Cl/Si(100)-(2×1) with Cl-Si-Si-Cl dimers, etch step FNO(g) → F (held as an anion, near the surface but with no covalent bond to it) + NO (near the surface, with no covalent bond to it), with none of the surface's bonds parted, where the NO is held as a cation (the first reaction of FNO near the Si-Si back bond of (*Si)2(*SiCl)SiCl), lateral cell size: 1.18 nm²
functional: r²SCAN+rVV10
zero-point correction to the adsorption energy before reaction: 0.03 eV
zero-point correction to the reaction energy (from the separated reactants to the product): 0.02 eV